Calculations on an ordered monolayer of the carboxylic acid C7H6O2 (R-COOH → RCOO* + ½ H2, R = phenyl) on Cu(100) (clean surface) (5.26 molecules per nm², 2 per cell) with rev-vdW-DF2 (remark: this kind of calculation missed its lab check) yield a z_max(molecules) − z_max(uncoated surface), excluding H atoms of 6.7 angstrom.
Calculations on wurtzite GaN with Sc on 8.33% of the cation sites ((0001) film at +3% biaxial strain, one quasi-random Ga44Sc4N48 cell, lowest unconstrained path found for polarization reversal in 48 formula units) with DFT-PBEsol (remark: not checked against measurements) yield a ferroelectric switching barrier of 89.0 meV per formula unit.
Calculations on a Ga atom (neighbours O at 1.85, 1.88, 1.88 and 1.94 Å; nearest metal Ga at 2.89 Å; 2.43 Å from the defect) at interstitial H (charge 0; as H on metal; nearest metals Zn at 1.8 Å, Ga at 2.4 Å, Ga at 2.6 Å, Ga at 3.1 Å and Ga at 3.3 Å) in amorphous 1:3:2 indium-gallium-zinc oxide with LAK on r2SCAN geometries (remark: a learned potential made the glass; this form is never the stable one in HSE06) yield a s-projected atomic spin population (PAW sphere) of -0.002 electrons, a p-projected spin density integrated over the atomic PAW sphere of -0.002 electrons and a n_d↑ − n_d↓ in the atom's PAW sphere of 0.003 electrons.
Calculations on SiH3Cl/CoSi(100) with mixed Co/Si termination with rev-vdW-DF2 (remark: this method missed its lab check on binding energies) yield a ΔG of adsorption at 200 °C and a pressure of 10 Pa, harmonic adsorbate model of -0.33 eV, a ΔG of adsorption at 300 °C and a pressure of 10 Pa, harmonic adsorbate model of -0.08 eV and a ΔG of adsorption at 400 °C and a pressure of 10 Pa, harmonic adsorbate model of 0.17 eV.
With r2SCAN+rVV10, we obtain for HCl on OH/H-terminated GaN(10-10), one OH per top Ga and one H per top N (coverage 1.01 per nm², reacted: split into Cl (unbound) and H (on O), 1 Cl-H bond opened) a nonlocal dispersion component of E_ads of -0.16 eV.
Calculations on W on Zr's site in monoclinic ZrO2 (P21/c) (net spin 1 μB at charge +1 and 2 μB at charge 0) with HISS (remark: from an extrapolated curve; such barriers missed their lab check, and real ones can be far lower) yield a classical barrier for electron capture at charge state +1 (configuration-coordinate diagram) of 0.30 eV.
With rev-vdW-DF2//r2SCAN+rVV10, we obtain for the reaction Zr* + 4 F* + 4 Hacac(g) → Zr vacancy + Zr(acac)4(g) + 4 HF(g) at a top Zr atom (originally bonded to 6 F) on β-ZrF4(-111) (1.80 nm² cell) (remark: r2SCAN+rVV10 missed its lab check on which materials etch) an energy of the overall reaction per atom removed of 2.46 eV.
Calculations on the reaction CH2CH* + O* → CH2C* + OH* on Mo(110) with RPBE//rev-vdW-DF2 (remark: not checked against measurements) yield an energy change of the surface reaction, each species adsorbed on its own of 0.90 eV.
With PBEsol ΔSCF on r2SCAN+rVV10 geometries, we obtain for a C atom (in C3H6O2; bonded to 3 H and C) of reacted EtCOOH (inserted into a surface Si-Si bond) on Cl/Si(100)-(2×1) (1 ML, one Cl per dimer atom) (coverage 0.85 per nm²) (remark: not checked against measurements; other products may be lower) a core-level C 1s binding-energy shift (relative to C bonded to 3 H and C in gaseous EtCOOH) of -0.75 eV.
With RPBE//rev-vdW-DF2, we obtain for SiF4* dissociation to SiF3* + F* at the (110) surface of tungsten (remark: DFT didn't follow the whole path) an E_TS relative to the gas-phase reactant of 0.68 eV.
Calculations on RuO4 adsorbed on Ru(0001)-(2×2)-O with 0.25 ML O in hcp hollows (coverage 0.99 per nm², intact) with vdW-DF2 (remark: not checked against measurements; partly dissociated, with a bond stretched by over 18%; at best metastable, as a reacted form is lower in r2SCAN+rVV10) yield an adsorption energy E_ads (negative = exothermic) of -2.46 eV.
Calculations on a Ga atom (neighbours O at 1.82, 1.84, 1.85 and 1.99 Å; nearest metal Zn at 3.13 Å; 2.27 Å from the defect) at an O vacancy (charge +2; the missing O was bonded to 1 Ga and 2 Zn; nearest metals Zn at 2.2 Å, Ga at 2.3 Å, Zn at 2.5 Å, Zn at 3.1 Å and Ga at 3.7 Å) in low-density amorphous InGaZnO4 (5.53 g/cm³) with DFT-r2SCAN (remark: not checked against measurements; a learned potential made the glass; without the cell's charged background, about 0.2 eV higher per unit of positive charge; with the core hole its sign may differ) yield a Ga 1s binding energy shift in the initial-state approximation, relative to the Ga mean in the pristine film of 0.07 eV and an initial-state contribution to the Ga 1s binding energy shift, referenced to the same atom with no defect present of 0.74 eV.